Simulation summary

compound  symmetry  case  functional  result
Hf$_{2}$Se$_{10}$Sn$_{3}$  No. 12  -  rev-vdW-DF2  density of states within about 0.4 eV of the Fermi energy 0.328 states/eV per atom
ordered Sb$_{2}$S$_{0.5}$Se$_{2.5}$  No. 12  -  r2SCAN  average volume per atom 29.2 A^3/atom
Al$_{5}$Ru$_{6}$Ta  No. 65  -  r2SCAN  average volume per atom 13.7 A^3/atom
KNaTa2O6  Amm2  at 2.5 GPa  HSE06@PBE  calculated bandgap 4.04 eV